DFT (r2SCAN) predicts that an In atom (bonded to 5 O and 1 H; to 5 O without the defect; 2.20 Å from the defect) at an O vacancy with one H 3.6 Å away (charge -1; as H on metal; the missing O was bonded to 1 In, 2 Ga and 1 Zn; the metals nearest to the vacant site are Ga at 1.3 Å, In at 1.7 Å, Zn at 2.7 Å, Ga at 3.1 Å and Zn at 3.3 Å) in amorphous In-Ga-Zn oxide (In:Ga:Zn = 2:1:3) (remark: such values missed their lab check, which had only other elements; a learned potential made the glass; metals trap two of the electrons, and in HSE06 such forms are almost never as stable as charge +1) has a C_Q(¹¹⁵In) of 166 MHz and an EFG asymmetry parameter η of 0.12. DFT (r2SCAN) predicts that a Zn atom (bonded to 4 O; 2.90 Å from the defect) at interstitial H (charge +1; as a hydroxyl; nearest metals Zn at 2.3 Å, Zn at 2.5 Å, Ga at 2.6 Å, Zn at 2.8 Å and Zn at 2.9 Å) in non-crystalline Ga-Zn oxide of metal composition Ga:Zn = 1:2 (remark: such values missed their lab check; a learned potential made the glass) has a ⁶⁷Zn quadrupole coupling constant (C_Q) of 24.6 MHz and an EFG asymmetry parameter η of 0.43. PBEsol ΔSCF on HSE06 geometries gives an O atom (bonded to 2 Si at 1.60 to 1.70 Å with an angle of 155°; 3.1 Å from the defect's centre; 1.0 Å into the amorphous SiO2 from the interface at the Si face (0001) of 4H-SiC) at an O vacancy with added F (charge -1; 0.8 Å into the amorphous SiO2 from the interface at the Si face (0001) of 4H-SiC) in a stack of SiO2 on the polar faces of 4H-SiC (remark: atoms' shifts narrowly missed their lab check; one small model of the interface; the passivant doesn't stay bonded at the defect) an O 1s chemical shift from the average binding energy in the bulk-like region of the amorphous SiO2 in the absence of the defect of -1.65 eV, an initial-state term of the O 1s XPS chemical shift, measured from the mean peak position within the amorphous SiO2 layer of the model without the defect of -0.96 eV and a screening contribution to the O 1s binding-energy shift with respect to the average inside the a-SiO2 without the defect of -0.69 eV. DFT (r2SCAN) predicts that B at the coincidence interface of Cu(111) with Si-terminated 3C-SiC(111) (one solute atom per 0.72 nm², matched at 13:9 surface cells, rotated by 13.9°, SiC strained by -1.4% and -1.4%) (remark: not checked against measurements; an idealized interface, with no sites tried inside the SiC; the conductor would break within itself first) has a free-surface segregation energy from an interstitial site in bulk Cu (negative if bound), solute on the Cu fracture surface of -0.34 eV.